First-principles data

TASK run on RaAg2SiS4 (I222) finished: calculated band gap = 2.34 eV
HSE06 run on PbHgSSe (P2/m) finished: calculated band gap = 0.00 eV
HSE06 run on Te (P3121), +5.4% shear strain between [11-20] and [1-100] finished: calculated band gap = 0.92 eV; vs experiment: unstrained Te (hexagonal, P3121): band gap 0.34 eV
PBEsol run on HgGaSe2 (I4/mcm), at 2 GPa finished: calculated band gap = 0.00 eV